When LaTa₃W₃MoS₁₄ (P-6) is calculated with HSE06 hybrid DFT, the theoretical band gap E_g is 1.55 eV.
We ran r2SCAN meta-GGA on Sr4Co3O10 (P21/c) (remark: the magnetic order is undecided) and found that its magnetization M is 0.18 μB/atom.